DFT (r2SCAN) gives Mg3ZnIn2 (Ibam) an avg. Bader charge (Mg) of 1.44 e, an avg. Bader charge (Zn) of -0.43 e and an avg. Bader charge (In) of -1.94 e.
r²SCAN+U gives Rb₂YNp₃O₁₂ (P1̄) an avg. Bader charge (Rb) of 0.92 e, an avg. Bader charge (Y) of 2.30 e, an avg. Bader charge (Np) of 2.91 e and an avg. Bader charge (O) of -1.07 e.
DFT (r2SCAN) predicts that ZrPd6Sn (P4/mmm) has an avg. Bader charge (Zr) of 1.83 e, an avg. Bader charge (Pd) of -0.44 e and an avg. Bader charge (Sn) of 0.82 e.
DFT (r2SCAN) predicts that KLi2SnF8 (P-1) has an avg. Bader charge (K) of 0.92 e, an avg. Bader charge (Li) of 0.92 e, an avg. Bader charge (Sn) of 2.85 e and an avg. Bader charge (F) of -0.70 e.
DFT (r2SCAN) gives Zr₂RhPd (Pmc2₁) an avg. Bader charge (Zr) of 1.59 e, an avg. Bader charge (Rh) of -1.67 e and an avg. Bader charge (Pd) of -1.50 e.
DFT (r2SCAN) predicts that Er2CoGa8 (P4/mmm) has an avg. Bader charge (Er) of 1.39 e, an avg. Bader charge (Co) of -0.57 e and an avg. Bader charge (Ga) of -0.28 e.
DFT (r2SCAN) predicts that CaBeB2O5 (P21/c) has an avg. Bader charge (Ca) of 1.65 e, an avg. Bader charge (Be) of 1.75 e, an avg. Bader charge (B) of 2.42 e and an avg. Bader charge (O) of -1.65 e.
r²SCAN+U gives CsCaUI₆ (P3̄1c) an avg. Bader charge (Cs) of 0.86 e, an avg. Bader charge (Ca) of 1.54 e, an avg. Bader charge (U) of 1.90 e and an avg. Bader charge (I) of -0.72 e.
DFT (r2SCAN) predicts that ScAuIn (P63/mmc) has an avg. Bader charge (Sc) of 1.58 e, an avg. Bader charge (Au) of -1.51 e and an avg. Bader charge (In) of -0.07 e.
DFT (r2SCAN) predicts that Ag₃F₄ (I4/mmm) has an avg. Bader charge (Ag) of 0.93 e and an avg. Bader charge (F) of -0.70 e.
r²SCAN+rVV10 predicts that Eu(SH)Br (P6₃mc) has an avg. Bader charge (Eu) of 1.54 e, an avg. Bader charge (H) of 0.01 e, an avg. Bader charge (S) of -0.76 e and an avg. Bader charge (Br) of -0.79 e.
DFT (r2SCAN) gives Pt6Al2B (Fm-3m) an avg. Bader charge (Pt) of -0.76 e, an avg. Bader charge (Al) of 1.98 e and an avg. Bader charge (B) of 0.58 e.
DFT (r2SCAN) predicts that K₃ErSi₃O₈(OH)₂ (Pnma) has an avg. Bader charge (K) of 0.87 e, an avg. Bader charge (Er) of 2.28 e, an avg. Bader charge (H) of 0.63 e, an avg. Bader charge (Si) of 3.31 e and an avg. Bader charge (O) of -1.61 e.
r²SCAN+rVV10 gives BiIn₃Se₆ (P2₁/m) an avg. Bader charge (Bi) of 1.16 e, an avg. Bader charge (In) of 1.19 e and an avg. Bader charge (Se) of -0.79 e.
r²SCAN+rVV10 gives Tl3VSb3Se8 (R-3m) an avg. Bader charge (Tl) of 0.56 e, an avg. Bader charge (V) of 1.41 e, an avg. Bader charge (Sb) of 1.05 e and an avg. Bader charge (Se) of -0.78 e.
DFT (r2SCAN) gives Ti₂V₃Ni (R3̄m) an avg. Bader charge (Ti) of 1.17 e, an avg. Bader charge (V) of -0.22 e and an avg. Bader charge (Ni) of -1.68 e.
r²SCAN+rVV10 predicts that C₈H₈HoNO₉ (P1̄) has an avg. Bader charge (N) of -1.38 e, an avg. Bader charge (H) of 0.43 e, an avg. Bader charge (Ho) of 2.31 e, an avg. Bader charge (C) of 0.88 e and an avg. Bader charge (O) of -1.27 e.
DFT (r2SCAN) gives K2ZnSb(SH)S3 (P-1) an avg. Bader charge (K) of 0.84 e, an avg. Bader charge (Zn) of 0.93 e, an avg. Bader charge (Sb) of 1.16 e, an avg. Bader charge (H) of -0.06 e and an avg. Bader charge (S) of -0.93 e.
r²SCAN+rVV10 predicts that C3H10N2O3 (P21/c) has an avg. Bader charge (C) of 0.96 e, an avg. Bader charge (H) of 0.35 e, an avg. Bader charge (O) of -1.30 e and an avg. Bader charge (N) of -1.24 e.
r²SCAN+U gives RbK2PuBr6 (P21/c) an avg. Bader charge (Rb) of 0.85 e, an avg. Bader charge (K) of 0.87 e, an avg. Bader charge (Pu) of 1.96 e and an avg. Bader charge (Br) of -0.76 e.
r²SCAN+rVV10 gives Ba₂PaSb₃ (C2/m) an avg. Bader charge (Ba) of 1.30 e, an avg. Bader charge (Pa) of 1.71 e and an avg. Bader charge (Sb) of -1.44 e.
DFT (r2SCAN) predicts that CaRhAs₂ (Cmcm) has an avg. Bader charge (Ca) of 1.44 e, an avg. Bader charge (Rh) of -0.47 e and an avg. Bader charge (As) of -0.49 e.
r²SCAN+rVV10 predicts that Y₆Sb₂PTe₃ (C2/m) has an avg. Bader charge (Y) of 1.71 e, an avg. Bader charge (Sb) of -1.85 e, an avg. Bader charge (P) of -2.20 e and an avg. Bader charge (Te) of -1.46 e.
r²SCAN+rVV10 gives Sc₆Bi₂Sb₃Te (C2/m) an avg. Bader charge (Sc) of 1.57 e, an avg. Bader charge (Bi) of -1.53 e, an avg. Bader charge (Sb) of -1.66 e and an avg. Bader charge (Te) of -1.37 e.